First-principles data

DFT (PBEsol) gives a neutral selenium vacancy (VSe) (next to 2 Cu) in a sheet of Cu2Sb2Se5 (vs. pure elements, 36 atoms/cell) a formation energy of 0.7 eV.
HSE06 hybrid DFT gives a neutral aluminum vacancy (VAl) (site 1 of 4) in ordered In0.375Ga0.125Al0.5As (Pm) (vs. pure elements, 32 atoms/cell) (remark: doubtful: it includes the strain energy of another functional's geometry) a formation energy of 4.7 eV.